Calculated properties

Crystal  Symmetry  Method  Result  measured
strontium zinc silicate  P4̄2₁m, #113  DD-RSH-CAM with spin-orbit coupling  theoretical band gap Eg 8.18 eV  -
magnesium germanium arsenide  I4̄2d, #122  a thermal average over PBEsol's bands (fitted to HSE06's, with spin-orbit coupling)  m*h,cond (HSE06 bands) 0.363 m₀  -
Zr₅Sn₃N  P6₃/mcm, #193  the Boltzmann equation for a metal (r²SCAN, scaled by Ziman's formula, with PBEsol's spin-orbit correction)  Ziman resistivity ρe-ph at T = 77 K (r²SCAN plus SOC correction, if any) 13.40 μΩ-cm  -
ScAlB₃  Cmcm, #63  DFT-r2SCAN  atomic volume 9.9 Å³/atom  -
barylite-1O (BaBe₂Si₂O₇)  -  DD-RSH-CAM with spin-orbit coupling  theoretical band gap Eg 9.86 eV  -
tricesium monoxide (213̄2)  P6₃/mcm, #193  r²SCAN+rVV10  surface energy 0.13 J m-2  -
TiTa₃  Immm, #71  DFT-r2SCAN  calculated density 13.76 g/cm3; energy relative to competing phases 66 meV/atom; cohesive energy 7.08 eV atom⁻¹; N(EF) 1.47 per eV per atom  -
molysite (FeCl3)  R-3  r²SCAN+U+rVV10  enthalpy of formation -1.05 eV atom⁻¹  formation enthalpy -399.5 kJ/mol (molysite, 298.15 K)
SrCaCu(PO4)2  P-1  r²SCAN+U  modulus of rigidity (G) 36 GPa; E 94 GPa  -
Li₂BaMg₁₀ (131)  Fmmm, #69  DFT-r2SCAN  surface energy 0.67 J m-2  -
Ba₃Nb₂S₇  I4/mmm, #139  a learned potential, harmonic, on a structure that the potential relaxed and DFT didn't  wavenumber of the lowest-lying q = 0 optical phonon computed with an ML potential (negative for an unstable mode) 44 cm^-1; MLIP highest zone-center phonon frequency without the non-analytical correction 396 cm^-1; minimum phonon frequency over cell-doubling q-points with a machine-learned interatomic potential (negative values denote imaginary frequencies) 26 cm^-1; most negative phonon frequency (MLIP, 0 if no imaginary modes) 0 cm^-1; phonon ω_max (MLIP) 483 cm^-1; mean phonon frequency ⟨ω⟩ (MLIP) 177 cm^-1  -
Zr₂TaC  R3̄m, #166  r²SCAN with the coupling to phonons  electronic specific heat coefficient γ calculated with r2SCAN 15.42 mJ/(mol K²)  -